Task: estimate the CHGNet 0.3.0 (machine-learned potential) result for the (001) B20 CoSi surface (t<sub>film</sub> = 4.4 Å).
Answer: γ<sub>surf</sub> 1.1 J/m2

Q: What does DFT-PBE give for the (11-20) surface of wurtzite InN (space group P63mc) (7.1 Å film) (remark: doubtful: it includes the strain energy of another functional's geometry)?
A: The γ<sub>surf</sub> is 1.3 J/m2.

Q: What does DFT-PBE give for the (0001) β-Si<sub>3</sub>N<sub>4</sub> surface (space group P6<sub>3</sub>/m) (t<sub>film</sub> = 4.4 Å)?
A: The γ<sub>surf</sub> is 2.8 J/m2.
In experiments on Si3N4 (phase not stated), the mean surface energy is 1.8 J/m² (powder, clean, not oxidised).

Q: What does WC give for the (110) TiVSi<sub>4</sub> surface (space group F222) (t<sub>film</sub> = 8.1 Å) (remark: doubtful: it includes the strain energy of another functional's geometry)?
A: The γ<sub>surf</sub> is 2.7 J/m2.